{"compound": "aqueous conversion of [WO4]²⁻ to [WO3(C6H4NO2)(OH)]²⁻ by uptake of one neutral C6H5NO2 molecule", "system": "ligand, in any protonation state: picolinate", "method": "PBE0-D3(BJ)/SMD//B3LYP-D4 with no outer waters", "remark": "not checked against measurements, and ωB97M-V/SMD's mean absolute error on binding constants is 9.3 log units", "log10 equilibrium constant (25 °C)": -0.4}
{"compound": "OH adsorbed on Si-terminated NbSi2(10-12) precovered with 13.7 O per nm²", "system": "supercell area of 1.53 nm²", "method": "rev-vdW-DF2", "remark": "the surface itself rearranges; the layer has a lower arrangement that the search missed; may include a further rebuilding of the surface", "total net Bader charge summed over the adsorbate atoms [e]": -0.78, "adsorbate-induced work function change [eV]": -0.25, "highest harmonic vibrational frequency of the adsorbate [cm^-1]": 3746}
{"compound": "the reaction Al(acac)(CH3)2* → Al(acac)(CH3)* + CH3* on Al/Cu-terminated θ-CuAl2(101)", "system": "acac: acetylacetonate", "method": "harmonic transition-state theory on optB88-vdW//rev-vdW-DF2", "remark": "the same calculation in rev-vdW-DF2 missed its lab check on barriers", "log10 of the rate constant of the forward reaction in s⁻¹ at 200 °C": 4.7, "log10 of the rate constant of the forward reaction in s⁻¹ at 300 °C": 6.0, "log10 of the rate constant of the forward reaction in s⁻¹ at 400 °C": 7.0, "log10 k_b (s⁻¹ per site, unit coverages) at 300 °C": 1.6, "log10 of the fraction of gas-phase collisions with the surface that lead to reaction at 300 °C": -2.8}
{"compound": "amorphous InGaZnO4 quenched at 3 K/ps", "system": "O atom (neighbours Ga at 1.87 Å (which has 4 O), Zn at 1.97 Å (4 O), Zn at 2.00 Å (4 O), In at 2.20 Å (6 O)), quenched structure 7, no defects, broadening of 1 eV, energy axis shifted so the ZnO peak matches experiment", "method": "r²SCAN with half a core hole", "remark": "such values missed their lab check; a learned potential made the glass", "oxygen K-edge photoabsorption onset (defined by σ reaching 0.25 Mb) [eV]": 532.94, "spectral centroid E_c of the oxygen K-edge absorption in the range 528 to 548 eV [eV]": 538.99, "O K-edge XANES peak energy (peak 1 of 3) [eV]": 535.1, "energy of the 2nd of 3 peaks in the O K-edge XANES [eV]": 538.8, "oxygen K-edge NEXAFS peak position (3rd peak out of 3) [eV]": 545.0}
{"compound": "gas-phase dissociative electron attachment e⁻ + Sc(NH2)(OiPr)2 → Sc(OiPr)2⁻ + NH2", "method": "B2GP-PLYP-D3(BJ)//ωB97X-D3(BJ)", "remark": "not checked against measurements", "thermodynamic threshold energy at 0 K [eV]": 3.58}
{"compound": "Zn-site-doped ZnO (P63mc, [As]/([As]+[Zn]) = 2.78%, N_As = 1.2×10²¹ cm⁻³)", "system": "dopants neutral and periodically arranged, cell fixed at undoped r2SCAN, Wyckoff site symmetry m, no SOC", "method": "LAK on r²SCAN geometries", "remark": "the same calculation in HSE06 missed its lab check; another form is close in energy, and other methods may prefer it", "E_F − E_V [eV]": 2.689, "absorption-edge blueshift [eV]": 1.362, "optical effective mass of the conduction electrons [m_e]": 0.512, "unscreened plasma energy ħω_p [eV]": 1.78}
{"compound": "Nb", "space_group": "Im-3m", "system": "interstitial He at the 1/2⟨111⟩ screw dislocation, Burgers vector 1/2⟨111⟩, line along ⟨111⟩, one defect per 8.5 Å of line", "method": "r²SCAN on PBEsol geometries", "remark": "this method missed its lab check in other metals; only the best place tried, as it's hardly bound or is repelled", "binding energy to the dislocation (positive = attractive) [eV]": 0.00}
{"compound": "AlN(10-10) with OH and H coadsorbed one per site on all first-layer Al and N atoms respectively", "system": "band of the rock of CH3 bonded to Si (mixed with the bend of OH bonded to Al; the higher in wavenumber of 2 such; 4 modes per cell) at the reacting site after the step O-H* + SiMe3(NMe2) → O-SiMe3* + HNMe2, 0.9 nm² surface cell", "method": "DFT-PBEsol", "remark": "not checked against measurements; the product may have lower forms", "per-cell infrared absorption intensity for light polarized normal to the surface [km/mol]": 42}
{"compound": "amorphous indium-gallium oxide (1:1 In:Ga)", "system": "O atom (bonded to 1 In and 2 Ga; 3.96 Å from the defect) at an O vacancy (charge 0; the missing O was bonded to 3 In and 1 Ga; nearest metals In at 1.7 Å, In at 2.0 Å, In at 2.4 Å, Ga at 2.4 Å and Ga at 3.4 Å)", "method": "HSE06 on r²SCAN geometries", "remark": "such values missed their lab check; a learned potential made the glass; the sign means little, as η is near 1", "C_Q (e²qQ/h) of ¹⁷O [MHz]": -4.20}
{"compound": "α-cristobalite SiO2(101) surface with 4.9 single silanol groups per nm²", "system": "band of the bend of OH bonded to Hf and Si (one mode per cell) at the reacting site after the step O-HfCl3* + H2Se → O-HfCl2(SeH)* + HCl (earlier: HfCl4 binds at O-H and loses Cl as HCl), 1.6 nm² surface cell", "method": "r²SCAN+rVV10", "remark": "such values missed their lab check in r2SCAN+rVV10; the product may have lower forms", "harmonic frequency [cm^-1]": 1119, "ν̃_harm with H replaced by ²H [cm^-1]": 865}
{"compound": "hexagonal La2O3", "system": "complex of La-site Ge and La-site Ge, charge -1, spin 1/2, about C1 symmetry, nucleus: O with 1 Ge at 1.82 Å and 3 La at 2.55 to 2.63 Å, 1.82 Å from the atom with the most spin", "method": "DD-PBE0 on HSE06 geometries", "remark": "this charge is never the stable one", "¹⁷O isotropic hyperfine coupling constant [MHz]": -44.9, "¹⁷O anisotropic HFCC A_aniso (A∥ = A_iso + 2A_aniso) [MHz]": -15.4, "¹⁷O quadrupole coupling constant [MHz]": -4.92, "spin density integrated over the atom's Voronoi cell [electrons]": 0.093}
{"compound": "gaseous Pt(SiH2Cl)(CH3)2(cod)Cl", "system": "cod: 1,5-cyclooctadiene", "method": "ωB97X-D3(BJ)", "dipole moment μ [D]": 6.17}